At the EAM (force field) level, trigonal CoAuCu (P3m1, #156) (under biaxial strain of +1% in the (11$\bar{2}$0) plane) (remark: without LO-TO splitting) shows a highest zone-center phonon of 226 cm-1.
According to DFT (PBEsol), LaPdGaSi (R3m) (remark: without LO-TO splitting) has a highest zone-center phonon of 297 cm-1.
At the DFT (r2SCAN) level, B5N2P2As (I-4m2) (-2% uniaxial strain along [001]) (remark: without LO-TO splitting) shows a highest zone-center phonon of 950 cm-1.
At the hybrid DFT (HSE06) level, hR24-WB3 (R-3m) (remark: without LO-TO splitting) shows a highest zone-center phonon of 999 cm-1.
According to DFT (PBEsol), Si2CN4 (Aea2) (remark: without LO-TO splitting) has a highest zone-center phonon of 2307 cm-1.
At the hybrid DFT (HSE06) level, orthorhombic MnFe$_{2}$ (Cmcm, #63) (remark: without LO-TO splitting) shows a highest zone-center phonon of 314 cm-1.
According to DFT (r2SCAN), monoclinic BaAs$_{2}$Bi (C2/m, #12) (remark: without LO-TO splitting) has a highest zone-center phonon of 230 cm-1.
At the WC level, RuSe2 (P42/mnm) (remark: without LO-TO splitting) shows a highest zone-center phonon of 296 cm-1.